Computed values

MgSiP2 (Pna21) / hybrid DFT (HSE06) / valence-band Nv*K* at the HSE06 level: 1.5 / smallest principal hole effective mass (HSE06): 0.27 m_0 / largest principal hole effective mass (HSE06): 1.89 m_0 / minimum same-k energy spacing between the topmost valence band and the next near the valence band maximum in HSE06: 0.14 eV / assured p-type complexity factor at the HSE06 level: 1.5 / assured HSE06 hole DOS effective mass: 0.78 m_0
Al3PS3 (Pmn21) / hybrid DFT (HSE06) / valence-band Nv*K* at the HSE06 level: 3.2 / smallest principal hole effective mass (HSE06): 0.46 m_0 / largest principal hole effective mass (HSE06): 42.62 m_0 / minimum same-k energy spacing between the topmost valence band and the next near the valence band maximum in HSE06: 0.04 eV / assured p-type complexity factor at the HSE06 level: 3.2 / assured HSE06 hole DOS effective mass: 2.79 m_0
chalcopyrite AlAgS2 (I-42d) / hybrid DFT (HSE06) / valence-band Nv*K* at the HSE06 level: 5.3 / smallest principal hole effective mass (HSE06): 1.69 m_0 / largest principal hole effective mass (HSE06): 2.58 m_0 / minimum same-k energy spacing between the topmost valence band and the next near the valence band maximum in HSE06: 0.23 eV / assured p-type complexity factor at the HSE06 level: 1.7 / assured HSE06 hole DOS effective mass: 2.35 m_0
Al2CaTe4 (I422) / hybrid DFT (HSE06) / valence-band Nv*K* at the HSE06 level: 2.7 / smallest principal hole effective mass (HSE06): 0.27 m_0 / largest principal hole effective mass (HSE06): 0.99 m_0 / minimum same-k energy spacing between the topmost valence band and the next near the valence band maximum in HSE06: 0.17 eV / assured p-type complexity factor at the HSE06 level: 2.7 / assured HSE06 hole DOS effective mass: 1.00 m_0